When Ni on Si's site in 4H-SiC in P63mc (4H polytype, charge -1, spin 3/2, on the hexagonal site of Si, about C3v symmetry, nucleus: C with 3 Si at 1.85 Å and 1 Ni at 1.98 Å, 1.98 Å from the atom with the most spin, mean of 3 alike) is calculated with HSE06, the principal ¹³C hyperfine coupling constant of smallest magnitude is 10.3 MHz, the ¹³C hyperfine tensor eigenvalue with the second-largest absolute value is 10.6 MHz, the principal ¹³C hyperfine coupling constant of largest magnitude is 28.4 MHz and the core-polarization correction to the ¹³C Fermi-contact hyperfine coupling is -7.38 MHz.